HgCd2SeS2 [Cmc21], hole self-trapping by r2SCAN+rVV10 (remark: no self-trapped carrier was found) → energy gain upon self-trapping 0.00 eV
LiMg4Os2H13 [P63/mmc], self-trapped hole by r2SCAN → energy gain upon self-trapping 0.83 eV, energy level above the valence band maximum 2.22 eV, lattice deformation energy 1.39 eV, barrier height for site-to-site hopping 0.10 eV
C7H6Cl2N4 [P21/c], hole self-trapping by r2SCAN+rVV10 → energy gain upon self-trapping 0.15 eV, energy level above the valence band maximum 0.39 eV, lattice deformation energy 0.24 eV
TeO2 [Fdd2], self-trapped electron polaron by r2SCAN → energy gain upon self-trapping 0.81 eV, level position below the CBM 2.61 eV, lattice deformation energy 1.80 eV, barrier height for site-to-site hopping 0.50 eV
Ba3SnTeS4 [Cmcm], self-trapped electron polaron by r2SCAN+rVV10 → energy gain upon self-trapping 0.37 eV, level position below the CBM 1.60 eV, lattice deformation energy 1.23 eV
Li4Ca2MgSi2N6 [C2/m], hole self-trapping by r2SCAN → energy gain upon self-trapping 0.39 eV, energy level above the valence band maximum 1.23 eV, lattice deformation energy 0.84 eV
K3(CO3)F [R-3c], hole self-trapping by r2SCAN → energy gain upon self-trapping 1.06 eV, energy level above the valence band maximum 2.21 eV, lattice deformation energy 1.15 eV, barrier height for site-to-site hopping 0.31 eV
HgCdTe2 [Pmn21], self-trapped electron by r2SCAN+rVV10 (remark: no self-trapped carrier was found) → energy gain upon self-trapping 0.00 eV
Cu3VTe3S [R3m], self-trapped electron polaron by r2SCAN (remark: no self-trapped carrier was found) → energy gain upon self-trapping 0.00 eV
Ba2Si3O8 [P21/c], self-trapped hole by r2SCAN → energy gain upon self-trapping 1.16 eV, energy level above the valence band maximum 2.64 eV, lattice deformation energy 1.48 eV
Ag2MgGeO4 [I-4], self-trapped electron polaron by r2SCAN (remark: no self-trapped carrier was found) → energy gain upon self-trapping 0.00 eV
Cd3BeS4 [I-42m], hole self-trapping by r2SCAN (remark: no self-trapped carrier was found) → energy gain upon self-trapping 0.00 eV
Pb2NbO2(SeO3)2Cl [P21], hole self-trapping by r2SCAN → energy gain upon self-trapping 0.62 eV, energy level above the valence band maximum 1.69 eV, lattice deformation energy 1.07 eV
C4H5N9Zn [P21/c], self-trapped electron polaron by r2SCAN+rVV10 → energy gain upon self-trapping 0.63 eV, level position below the CBM 1.43 eV, lattice deformation energy 0.80 eV
Ca3Ga2P4 [C2/c], hole self-trapping by r2SCAN (remark: no self-trapped carrier was found) → energy gain upon self-trapping 0.00 eV
PbTi2O6 [C2/m], self-trapped electron polaron by r2SCAN (remark: no self-trapped carrier was found) → energy gain upon self-trapping 0.00 eV
Sn2O3 [R-3], hole self-trapping by r2SCAN+rVV10 (remark: no self-trapped carrier was found) → energy gain upon self-trapping 0.00 eV
β-SnS, hole self-trapping by r2SCAN+rVV10 (remark: By its imaginary polar vibration the perfect crystal would distort at 0 K, and these numbers are for the undistorted form; no self-trapped carrier was found) → energy gain upon self-trapping 0.00 eV
BaZrN2 [P4/nmm], hole self-trapping by r2SCAN (remark: no self-trapped carrier was found) → energy gain upon self-trapping 0.00 eV
MgSn2O3 [Pnma], self-trapped electron by r2SCAN (remark: no self-trapped carrier was found) → energy gain upon self-trapping 0.00 eV
Ag3NbS4 [P-43m], hole self-trapping by r2SCAN+rVV10 (remark: no self-trapped carrier was found) → energy gain upon self-trapping 0.00 eV
Cs2HfF6 [P-3m1], self-trapped electron polaron by r2SCAN → energy gain upon self-trapping 1.31 eV, level position below the CBM 3.05 eV, lattice deformation energy 1.74 eV, barrier height for site-to-site hopping 0.32 eV
Ba2GeAs2 [P21/c], self-trapped electron polaron by r2SCAN+rVV10 (remark: no self-trapped carrier was found) → energy gain upon self-trapping 0.00 eV
Cu2InGaO4 [P-3m1], self-trapped electron by r2SCAN (remark: no self-trapped carrier was found) → energy gain upon self-trapping 0.00 eV